titanium self-diffusion along the symmetric [1-210] tilt grain boundary on the (10-12) plane in hcp Ti
functional: RPBE
remark: the same calculation in r2SCAN missed its lab check; not relaxed in its magnetic state
activation enthalpy of diffusion in the [10-1-1] direction, including any defect formation enthalpy: 1.91 eV
activation energy difference relative to bulk diffusion, along the easiest direction: -0.93 eV

α-Al2O3 in R-3c, V_Al, charge -2, spin 1/2, about C1 symmetry, nucleus: O with 3 Al at 1.77 to 1.84 Å, 2.7 Å from the atom with the most spin
functional: HSE06
p contribution to the site's PAW-sphere spin magnetisation: 0.022 electrons

wurtzite Al0.67Sc0.33N with Zn on 12.5% of the cation sites and compensating vacancies on 4.17% of the N sites, stress-free, one quasi-random Al26Sc16Zn6N46 cell, single domain
functional: r2SCAN
remark: the same calculation in r2SCAN+rVV10 missed its lab check
piezoelectric coefficient d33: 24.4 pm/V
piezoelectric coefficient d31: -8.6 pm/V
piezoelectric coefficient d15: -2.5 pm/V
d33,f piezo coefficient of a clamped thin film (c-axis direction): 13.42 pm/V

gaseous AlHF2
functional: RPBE//r²SCAN+rVV10
remark: only r2SCAN+rVV10 has a lab check's verdict
E_dim per dimer (negative = bound): -1.52 eV

gas-phase reaction Rh(thd)(C2H4)2 → Rh(C2H4)2 + thd, thd: 2,2,6,6-tetramethyl-3,5-heptanedionato
functional: a collision-limit estimate on ωB97M-V//PBE0-D3(BJ)
remark: not checked against measurements
common logarithm of an upper bound on the high-pressure-limit rate constant in s⁻¹ at 200 °C: -17.8
common logarithm of an upper bound on the high-pressure-limit rate constant in s⁻¹ at 300 °C: -10.8
common logarithm of an upper bound on the high-pressure-limit rate constant in s⁻¹ at 400 °C: -5.9

a-Si3N4 with 4.3 NH2/nm² and 4.3 NH/nm², diethyl disulfide adsorbed, simulation cell cross-section 1.16 nm²
functional: r²SCAN+rVV10
remark: one patch of a glass that a learned potential made; the slab has a lower form
nearest-neighbor distance from the molecule's S to surface H: 2.51 Å
net molecular charge in the adsorbed state (Bader partitioning): 0.01 e

anatase modification of TiO2, film orientation: (001), biaxial strain: 0%, SG: I41/amd
functional: r²SCAN+rVV10
remark: not checked against measurements
mean bond distance around Ti: 1.945 Å
minimum bond length around Ti: 1.929 Å
Ti-site ECoN: 6
maximum displacement of titanium atoms from their ideal sites: 0.00 Å
maximum displacement of oxygen atoms from their ideal sites: 0.00 Å

amorphous In-Ga-Zn oxide (In:Ga:Zn = 2:2:1), O atom (bonded to 1 In and 2 Ga; 3.39 Å from the defect) at interstitial H (charge +1; as a hydroxyl; nearest metals Ga at 2.4 Å, Zn at 2.5 Å, Ga at 2.5 Å, Ga at 2.8 Å and In at 2.9 Å)
functional: r2SCAN
remark: not checked against measurements; a learned potential made the glass; includes a lasting rearrangement of the glass; without the cell's charged background, about 0.2 eV higher per unit of positive charge; with the core hole its sign may differ
initial-state chemical shift of the O 1s binding energy from its mean in the defect-free film: -0.04 eV
initial-state ΔBE(O 1s) vs. the same atom without the defect: 0.09 eV

reactant complex of the gas-phase reaction HfCp2Cl2 + Si(OH)(NH2)3 → Hf(OSi(NH2)3)CpCl2 + CpH, singlet; second reactant: a molecular model of a silanol on nitride; surface modeled: silicon nitride
functional: ωB97M-V//ωB97X-D3(BJ)
remark: not checked against measurements
relative enthalpy ΔH at 298 K (isolated reactants taken as zero): -41.4 kJ/mol

sinoite (Si2N2O), Zn_Si, charge -1, spin 1/2, about C1 symmetry, nucleus: N with 3 Si at 1.72 to 1.73 Å, 2.72 Å from the atom with the most spin
functional: r²SCAN on HSE06 geometries
¹⁴N nuclear quadrupole coupling constant: -1.67 MHz
local spin population from Voronoi analysis: 0.063 electrons

[Fe(NH3)5(H2O)]3+ cation in aqueous media, octahedral, S = 1/2
functional: ωB97M-V/SMD//B3LYP-D4 with no outer waters
HOMO energy: -11.533 eV
LUMO energy (may be a diffuse state): -0.816 eV
continuum solvation energy: -1857.4 kJ/mol
molecular dipole moment referenced to the center of mass: 1.46 D

CH3CH2CH3 adspecies on the Si termination of NiSi2(111)
functional: r²SCAN+rVV10//rev-vdW-DF2
remark: the same calculation in rev-vdW-DF2 missed its lab check
adsorption energy, with more negative values meaning stronger binding: -0.30 eV
E_f (vs. CH4(g), H2(g)): 1.21 eV

In-Ga-O in the amorphous phase (In:Ga at. ratio 3:1), H atom (neighbours In at 1.96 Å (which has 5 O), In at 2.05 Å (5 O), In at 2.25 Å (5 O); nearest O at 2.69 and 2.73 Å) at an O vacancy holding one H (charge +1; as H on metal; the missing O was bonded to 3 In and 1 Ga; nearest metals In at 2.0 Å, In at 2.2 Å, In at 2.3 Å, Ga at 2.9 Å and In at 3.7 Å)
functional: r2SCAN
remark: such values missed their lab check, which had only other elements; a learned potential made the glass
²H QCC (C_Q): -0.031 MHz
η (EFG): 0.79

gas-phase dissociative ionization e⁻ + PHMe → PMe + H⁺ + 2 e⁻
functional: CCSD(T)//ωB97X-D3(BJ)
remark: not checked against measurements
thermodynamic energy threshold E_thr at 0 K: 16.77 eV

Pca2₁ Hf0.5Zr0.5O2 with 3.12% Mg on cation sites, compensated by vacancies on 1.56% of O sites, ε = 0% (biaxial), (111) film, Zr16Hf15MgO63 SQS supercell, uniform P reversal along the tetragonal-mediated path
functional: r²SCAN+rVV10
remark: this method missed its lab check; real films switch at far lower fields
intrinsic coercive field for forward switching, from the steepest slope of the energy path: 11.5 MV/cm
intrinsic coercive field for backward switching, from the steepest slope of the energy path: 10.8 MV/cm

Zn-substituted GaN (P63mc, Ga-site dopant fraction 2.08%, dopant density 9.2×10²⁰ cm⁻³), periodically repeated neutral dopants, lattice constants fixed at the undoped r2SCAN values, no SOC
functional: TASK on r²SCAN geometries
remark: the same calculation in HSE06 missed its lab check
upward shift of the absorption onset energy: 0.139 eV
hole optical effective mass: 1.59 m0
unscreened Drude plasma energy: 0.892 eV

CNH* → CN* + H* on Al/Co-terminated CoAl(110)
functional: harmonic transition-state theory on RPBE//rev-vdW-DF2
log₁₀ of the forward rate constant k_f (s⁻¹) at 200 °C: 8.1
log₁₀ of the forward rate constant k_f (s⁻¹) at 300 °C: 9.0
log₁₀ of the forward rate constant k_f (s⁻¹) at 400 °C: 9.6
log10 of the site-normalized backward rate constant in s⁻¹ at unit coverages, 300 °C: 4.8

bare Cu(111), bis(ethylcyclopentadienyl)ruthenium adsorbed on a full inhibitor layer of butanethiol (bound by BuSH → C4H9S* + ½ H2; 6.1 per nm²), less one molecule per cell,, 1.48 nm² cell
functional: r²SCAN+rVV10
d_min(H_molecule–H_inhibitor): 2.15 Å
height of the precursor Ru atom above the topmost heavy atom of the undisturbed layer: 2.6 Å
net molecular charge in the adsorbed state (Bader partitioning): 0.00 e

ScBr2I···AlBrI2 product complex formed by gas-phase ligand exchange between ScBr3 and AlI3, multiplicity = 1
functional: PBE0-D3(BJ)//ωB97X-D3(BJ)
remark: not checked against measurements
relative enthalpy ΔH at 298 K (isolated reactants taken as zero): -151.9 kJ/mol

one Sr atom on free-standing monolayer 1H-MoS2 with one S vacancy in the upper face, where it lands from above
functional: r²SCAN+rVV10
remark: this method missed its lab check
z (mid-plane of the sheet = 0): 2.74 Å

HF adsorbed on GaN(0001), with H on three in four of the top Ga atoms, non-dissociative adsorption, θ = 0.95 nm⁻²
functional: r²SCAN+rVV10
remark: the slab has an unscreened polarization field
shortest F-Ga bond length between adsorbate and surface: 2.09 Å
largest-magnitude change in F-H bond length on adsorption (signed): 0.070 Å

Pd5AgP in P4/mmm, after r2SCAN structural relaxation
functional: HSE06 + Boltzmann transport with a constant mean free path
remark: the same calculation in r2SCAN missed its lab check
ordinary low-field Hall coefficient R_H for B ∥ a at 295 K (negative for electrons): -2.32 ×10⁻¹⁰ m³/C
low-field ordinary Hall coefficient R_H at 295 K for B ∥ c: -0.095 ×10⁻¹⁰ m³/C
ordinary R_H at 295 K (low-field limit, directional average, negative if electron-like): -1.58 ×10⁻¹⁰ m³/C

ordered In0.75Al0.25As in P-43m, Sn_Al, ordered compound, μ_i set to the pure elements
functional: rev-vdW-DF2 with HSE06 band edges
remark: not checked against measurements
defect formation energy at mid-gap: 0.92 eV
defect charge state q (E_F at midgap): 1 e

gas-phase reaction SeMe(SiH3) → SeMe + SiH3
functional: a collision-limit estimate on ωB97M(2)//PBE0-D3(BJ)
remark: not checked against measurements
common logarithm of an upper bound on the high-pressure-limit rate constant in s⁻¹ at 200 °C: -16.8
common logarithm of an upper bound on the high-pressure-limit rate constant in s⁻¹ at 300 °C: -10.8
common logarithm of an upper bound on the high-pressure-limit rate constant in s⁻¹ at 400 °C: -6.6